Simulation summary

r²SCAN gives orthorhombic Li₂Na₂Cs₄TeSe₃ (Fmm2, orthorhombic) a mean distance from Se to its 4 nearest neighbours of 2.860 Å.
r²SCAN predicts that monoclinic SnHgAg₂S₂TeSe (Cm, monoclinic) has a mean distance from Se to its 4 nearest neighbours of 2.647 Å and a mean distance from Te to its 4 nearest neighbours of 2.786 Å.
r²SCAN gives orthorhombic GaAuTeSe (I2₁2₁2₁, orthorhombic) a mean distance from Se to its 4 nearest neighbours of 2.570 Å.
r²SCAN+D3(BJ) gives monoclinic SiSe₂F₅ (C2/m, monoclinic) a mean distance from Se to its 4 nearest neighbours of 2.519 Å.